{"compound": "magnesium antimonide (Mg2Sb)", "space_group": "C2/m, no. 12", "method": "r²SCAN", "shortest Mg–Sb bond length [Å]": 2.91}